With r2SCAN with semicore states, we obtain for an In atom (bonded to 5 O at 2.03 to 2.26 Å) in low-density a-InGaZnO4 (ρ = 4.75 g/cm³) (quenched structure 8, no defects) (remark: such values missed their lab check, which had only other elements; a learned potential made the glass) a ¹¹⁵In quadrupole coupling C_Q (eQV_zz/h) of 247 MHz.